- orthorhombic Mo2Nb3Ru (No. 65), (010) face, 6.7 Å film: PET-OMat-S (machine-learned potential) surface energy σ 2.45 J/m2
- tetragonal Ag2SnY2 (No. 127), (100) face, 15.2 Å film: rev-vdW-DF2 (remark: doubtful: it includes the strain energy of another functional's geometry) surface energy σ 1.19 J/m2
- rhombohedral LaRbS2 (No. 166), (11-20) face, 8.5 Å film: SCAN+rVV10 (remark: doubtful: it includes the strain energy of another functional's geometry) surface energy σ 0.72 J/m2
- tetragonal CrN5Nb2Ta2 (No. 107), (110) face, 8.6 Å film: MACE-MPA-0 (machine-learned potential) (remark: not the ground state) surface energy σ 1.28 J/m2
- rhombohedral P2YZr (No. 166), (10-10) face, 5.5 Å film: r2SCAN meta-GGA surface energy σ 1.99 J/m2
- Y2ZnSn (P21/m), (010) surface, 8.4 Å film: SOGGA (remark: doubtful: it includes the strain energy of another functional's geometry) surface energy σ 1.23 J/m2
- cubic CuLaMgZn (No. 216), (110) face, 4.9 Å film: HSE06 hybrid DFT (remark: doubtful: it includes the strain energy of another functional's geometry) surface energy σ 0.92 J/m2
- Zr2Ti2VN5 (I4mm), (110) surface, 6.5 Å film: r2SCAN meta-GGA surface energy σ 1.32 J/m2
- cubic GaIrMgTi (No. 216), (110) face, 10.9 Å film: r2SCAN meta-GGA surface energy σ 1.77 J/m2
- orthorhombic TeTi5 (No. 65), (100) face, 4.0 Å film: DFT-LDA (remark: doubtful: it includes the strain energy of another functional's geometry) surface energy σ 1.70 J/m2
- trigonal Cu7Pd2 (No. 162), (11-20) face, 9.0 Å film: BEEF-vdW (remark: doubtful: it includes the strain energy of another functional's geometry) surface energy σ 1.41 J/m2
- tetragonal AlFe5Mn2 (No. 139), (100) face, 3.9 Å film: PBEsol+SOC (remark: doubtful) surface energy σ 2.81 J/m2
- Ru3Ga2Al (Cmmm), (100) surface, 8.4 Å film: HSE06 hybrid DFT (remark: doubtful: it includes the strain energy of another functional's geometry) surface energy σ 2.20 J/m2
- Hf3ZrCo2 (Pmc21), (110) surface, 3.8 Å film: HISS (remark: doubtful: it includes the strain energy of another functional's geometry) surface energy σ 2.35 J/m2
- monoclinic Br2ClInSr (No. 11), (010) face, 7.1 Å film: r2SCAN meta-GGA surface energy σ 0.22 J/m2
- tetragonal Cu4PdPt5 (No. 123), (110) face, 3.9 Å film: EAM (force field) surface energy σ 2.45 J/m2
- monoclinic Nb2O6Sc (No. 14), (001) face, 11.3 Å film: DFT (PBEsol) surface energy σ 0.91 J/m2
- cubic AlCo2Ru (No. 225), (110) face, 4.1 Å film: PBEsol+SOC surface energy σ 2.30 J/m2
- Ba2PoMnO6 (Fm-3m), (110) surface, 8.7 Å film: vdW-DF-C09 (remark: not the ground state; doubtful: it includes the strain energy of another functional's geometry) surface energy σ 1.58 J/m2
- Co5Pt2 (C2/m), (001) surface, 11.4 Å film: DFT (PBEsol) surface energy σ 2.54 J/m2
- tetragonal AgIn4 (No. 87), (001) face, 9.8 Å film: DFT (PBEsol) (remark: doubtful: the cells may differ in a second way, such as a distortion that only some of them made, so their differences needn't come from the stated change) surface energy σ 0.34 J/m2
- rhombohedral C4NbTa2V (No. 160), (11-20) face, 6.2 Å film: HISS (remark: doubtful: it includes the strain energy of another functional's geometry) surface energy σ 3.53 J/m2
- HfO2 (P42/nmc), (100) surface, 5.3 Å film: r2SCAN meta-GGA (remark: doubtful: the cell's symmetry or starting geometry may have kept it from a lower structure) surface energy σ 2.04 J/m2
- Ag2Cu3 (P4/mmm), (100) surface, 6.9 Å film: DFT-LDA (remark: doubtful: it includes the strain energy of another functional's geometry) surface energy σ 1.65 J/m2